Crystal  Symmetry  Case  Method  Remark  Result
one Re atom on free-standing monolayer 1H-MoS2 with two neighbouring empty S columns  -  where it lands, in a periodic sheet of 77 atoms  r²SCAN+rVV10  -  top filled electronic level, measured from the vacuum level on the side where the atom sits -5.53 eV; E_LUMO − E_vac (atom side) -5.11 eV
amorphous In-Ga-Zn oxide (In:Ga:Zn = 1:2:1)  -  O atom (bonded to 1 In and 2 Ga; 3.54 Å from the defect) at an O vacancy holding one H (charge -1; as H on metal; the missing O was bonded to 1 Ga and 3 Zn; nearest metals Zn at 1.7 Å, Zn at 1.8 Å, Zn at 2.3 Å, Ga at 2.8 Å and In at 3.5 Å)  r²SCAN  not checked against measurements; a learned potential made the glass; metals trap two of the electrons, and in HSE06 such forms are almost never as stable as charge +1; without the cell's charged background, about 0.2 eV higher per unit of positive charge; with the core hole its sign may differ  O 1s binding energy shift in the initial-state approximation, relative to the O mean in the pristine film -0.76 eV; initial-state O 1s core-level binding energy shift relative to the same atom in the defect-free structure 0.09 eV
gas-phase dissociation SiH2(tBu)⁻ → SiH2 + tBu⁻  -  -  ωB97M-V//ωB97X-D3(BJ)  not checked against measurements  E_diss at 0 K 3.76 eV
zinc-blende InP  F-43m  Li on In's site, net spin 1 μB at charge -1 and 0 μB at charge -2  DD-r²SCAN  from an extrapolated curve; such values missed their lab check  Franck–Condon relaxation energy in charge state -1 after a vertical transition from charge state -2 0.13 eV; Huang–Rhys factor S for relaxation in charge state -1 from the geometry of charge state -2 14
Ga1 In1 O4 Zn1  P2/m, No. 10  S_O center, no cation disorder, O site with first shell of 3 In + 1 Zn at mean distance 2.12 Å, net spin moment 0 μB in charge state +4 and 1 μB in charge state +3  HISS  it has rearranged away from the named sites; one charge is never the lowest (negative U); an unsure charge correction; such barriers missed their lab check, and real ones can be far lower  ΔE_b for hole capture, q = +3 (classical, from potential energy curves along the configuration coordinate) 0.03 eV
perovskite GdScO3  -  (001) film at -2% biaxial strain, space group P21/m  r²SCAN+rVV10  not checked against measurements  average Gd–ligand bond length 2.350 Å; smallest nearest-neighbor distance around Gd 2.230 Å; Gd effective coordination number 6.1; largest Gd displacement magnitude u_max from ideal positions 0.38 Å; average Sc–ligand bond length 2.077 Å; smallest nearest-neighbor distance around Sc 2.044 Å
crystalline LiF  Fm-3m  etch reaction LiF(s) + CH3OH(g) → Li(OCH3)(g) + HF(g)  HSE06-D3(BJ)//r²SCAN+rVV10  only r2SCAN+rVV10 has a lab check's verdict  overall reaction energy, normalized per atom removed 3.82 eV
beta-Si3N4  P63/m  O on N's site next to a vacancy of N, charge 0, C1 but nearly Cs symmetry, atom: the defect's O, with 2 Si as neighbours  r²SCAN  -  on-site IFC along the stiffest principal axis (rest of the lattice fixed) 40.4 eV/Å²; second-largest eigenvalue of the single-atom Hessian (all other atoms frozen) 17.4 eV/Å²; smallest eigenvalue of the on-site force-constant matrix with all other atoms held fixed 7.28 eV/Å²
free-standing wurtzite (P6_3mc) ZnO(0001) slab with 5 cation layers  -  bare, faces named by its polarization as cut  one-shot HSE06 on r²SCAN+rVV10 orbitals and geometries  not checked against measurements; the film left that phase as it relaxed, and what it became depends on the search; the k-mesh can miss a band edge  ionization potential E_vac − E_VBM at the positively polarized surface 6.44 eV; ionization potential of the negatively polarized surface 6.46 eV; electron affinity χ of the positively poled surface 3.39 eV; EA (negative polar face) 3.41 eV; calculated E_g (counting any surface states) 3.05 eV
vacancy–substitutional complex V_Te–Zr_Mo in a freestanding 2H-MoTe2 sheet  -  -  rev-vdW-DF2  such values missed their lab check  transition level ε(-/2-) measured from the VBM 1.04 eV; transition level ε(-/2-) measured down from the CBM 0.07 eV; CTL (-1/-2) w.r.t. vacuum -4.04 eV
O-covered Ir(111) (0.25 ML, fcc sites, 2×2)  -  Cl atom (in Cl3Si; bonded to Si; one of 2 alike) of reacted Si2Cl6 (split into Cl2Si (on Ir and O), Cl3OSi (with O from the slab, on Ir) and Cl (on Ir)), adsorbate coverage of 0.98 per nm²  r²SCAN ΔSCF on r²SCAN+rVV10 geometries  not checked against measurements; other products may be lower; a charge-transfer final state, so the main line may lie higher  Cl 2p3/2 BE shift (after adding the work function of the surface without adsorbates, reference: Cl attached to Si in Si2Cl6 vapor) -0.73 eV; final-state term of ΔBE(Cl 2p3/2) vs. Cl bonded to Si in gas-phase Si2Cl6, after adding the work function Φ of the adsorbate-free surface -1.14 eV
surface reaction MoOBr4(ads) → MoOBr3(ads) + Br(ads) on the Mo/N-terminated (001) plane of β-Mo2N  -  -  r²SCAN+rVV10//rev-vdW-DF2  the same calculation in rev-vdW-DF2 missed its lab check  E_a from the adsorbed reactant 0.01 eV; transition-state energy relative to the gas-phase reactant -7.16 eV
substrate-free ZrO2 film with a thickness of 8 cation layers, cut parallel to the (101) plane of the polar Pca21 crystal  -  bulk P ∥ c, 1 HCl/face taken up in a 37 Å² cell, P+ and P− faces as cut  r²SCAN+rVV10  not checked against measurements; the film left that phase as it relaxed, and what it became depends on the search  cation sublattice layer spacing L7–L8 (L1 at the positive face of the polarization P) 1.550 Å
the gas-phase reaction TeH(NiPr2) → Te + HNiPr2  -  -  CCSD(T)//PBE0-D3(BJ)  not checked against measurements; spin-orbit coupling is treated only roughly  enthalpy change of the reaction at 298 K 45.6 kJ mol⁻¹
hydroxylated monoclinic HfO2(-111), with 2.3 terminal OH and 2.3 bridging OH per nm²  -  N atom (in C2H7HfNO; bonded to 2 C and Hf, and to Hf of the surface) of the adsorbed product of the step (O)2Hf(NMe2)2* + H2O → (O)2Hf(NMe2)(OH)* + HNMe2 (earlier: Hf(NMe2)4 binds at O-H and loses NMe2 as HNMe2, then the grafted group loses NMe2 as HNMe2 to another O-H), coverage 0.76 per nm²  r²SCAN ΔSCF on r²SCAN+rVV10 geometries  its lab check passed, but had no case like this; the product may have lower forms  binding energy E_b of the nitrogen 1s level with respect to the vacuum level of the surface without adsorbates (calibrated to one measured line) 403.23 eV
aqueous conversion of [RuF(OH)4(H2O)]²⁻ (octahedral, doublet) to [RuF(OH)4]²⁻ (square pyramidal, quartet)  -  mass-balanced with liquid-phase water  LC-ωPBE-D3(BJ)/SMD//B3LYP-D4 with no outer waters  not checked against measurements  ΔG⦵ at 25 °C 20.3 kJ mol⁻¹
bare Ru(0001) substrate  -  ordered monolayer of the alkyne C8H6 (R-C≡CH → RCC* + ½ H2, R = phenyl), molecular coverage 4.54 nm⁻², 2 per periodic cell  rev-vdW-DF2  this kind of calculation missed its lab check; such changes were mostly too negative  Φ_coated − Φ_uncoated -1.28 eV
one additional H atom incorporated in an amorphous Ta50N32O18 matrix  -  one simulated sample, most stable site, local environment of Ta at 2.00, 2.03 and 2.03 Å, neglecting zero-point motion  RPBE on rescaled r²SCAN geometries  not checked against measurements; a learned potential made the glass  solution energy per atom at the energetically most favourable site, relative to H2(g) -0.43 eV
gas-phase dissociative electron attachment e⁻ + BH2Ph → BHPh + H⁻  -  -  B2GP-PLYP-D3(BJ)//ωB97X-D3(BJ)  not checked against measurements  thermochemical threshold at 0 K 3.93 eV
Si(111) surface with each topmost Si atom bonded to one H atom  -  etch step (*Si)GeHF2 + HF(g) → *SiH + GeHF3(g) (HF breaking the last Ge-Si back bond), cell area 1.15 nm²  transition-state theory on HSE06-D3(BJ)//r²SCAN+rVV10  r2SCAN+rVV10 missed its lab check on barriers  base-10 logarithm of the reaction rate in s⁻¹ per unoccupied site, starting from the gaseous reactant at 1 Torr and 25 °C -25.2; base-10 logarithm of the reaction rate in s⁻¹ per unoccupied site, starting from the gaseous reactant at 1 Torr and 250 °C -13.3; base-10 logarithm of the reaction rate in s⁻¹ per unoccupied site, starting from the gaseous reactant at 1 Torr and 600 °C -6.9; log10 of the elementary-step rate constant in s⁻¹ from the adsorbed state at T = 25 °C -20.6; log10 of the elementary-step rate constant in s⁻¹ from the adsorbed state at T = 250 °C -6.7; log10 of the elementary-step rate constant in s⁻¹ from the adsorbed state at T = 600 °C 0.7
amorphous multicomponent oxide with In, Ga and Zn cations in a mole ratio of 5:1:6  -  O atom (bonded to 1 In and 3 Zn; 3.86 Å from the defect) at an O vacancy holding one H (charge -1; as H on metal; the missing O was bonded to 1 In and 3 Zn; nearest metals Zn at 1.6 Å, Zn at 1.8 Å, In at 2.0 Å, Zn at 2.2 Å and Zn at 3.1 Å)  HSE06 on r²SCAN geometries  such values missed their lab check; a learned potential made the glass; it may ionize in a larger cell; metals trap two of the electrons, and in HSE06 such forms are almost never as stable as charge +1  electric quadrupole coupling constant C_Q of the O-17 nucleus 1.65 MHz
the reaction HCHO* → CH2* + O* on Rh(211)  -  -  r²SCAN+rVV10//rev-vdW-DF2  the same calculation in rev-vdW-DF2 missed its lab check; the slab's lower magnetic state isn't used  E_a from the adsorbed reactant 0.92 eV; transition-state energy relative to the gas-phase reactant -0.74 eV
gas-phase reaction TaH(OMe)4 → Ta(OMe)3 + MeOH  -  -  PBE0-D3(BJ)  not checked against measurements; the saddle lies below the separated products  ΔH‡ (298 K), one step 229.5 kJ mol⁻¹; one-step entropy change on activation at 298 K and 1 bar 8 J/(mol K)
elementary step AlH(CH3)* + * → Al(CH3)* + H* on θ-CuAl2(001) with Al termination  -  -  RPBE//rev-vdW-DF2  this method puts whole depositions too far uphill  reaction energy for separately adsorbed reactants and products 0.37 eV